DFT results

According to r²SCAN+rVV10, Ba11Sb4Te5 (space group Cc) has a net spin moment of 0.00 μB per atom.